Computed values

crystal & system & method & remark & initial-state ΔBE(O 1s) vs. the O mean in the defect-free film [eV] & ΔE$_B$(O 1s, initial state) with respect to the same site in the defect-free cell [eV] \\
\hline
amorphous InGaZnO4 (cooled at 3 K/ps) & O atom (bonded to 1 Ga and 2 Zn; 3.75 Å from the defect) at interstitial H (charge +1; as a hydroxyl; nearest metals Ga at 2.5 Å, Ga at 2.6 Å, In at 2.6 Å, In at 2.7 Å and In at 2.7 Å) & r²SCAN & not checked against measurements; a learned potential made the glass; without the cell's charged background, about 0.2 eV higher per unit of positive charge; with the core hole its sign may differ & -0.22 & 0.06 \\